{"formula": "non-crystalline In–Ga–Zn oxide with [In]:[Ga]:[Zn] = 1:4:1", "case": "Ga atom (bonded to 4 O; 2.83 Å from the defect) at interstitial H (charge +1; as a hydroxyl; nearest metals Ga at 2.5 Å, Ga at 2.5 Å, Ga at 2.7 Å, Ga at 2.7 Å and Ga at 2.8 Å)", "xc": "LAK on r2SCAN geometries", "remark": "such values missed their lab check; a learned potential made the glass", "⁷¹Ga C_Q [MHz]": 20.4}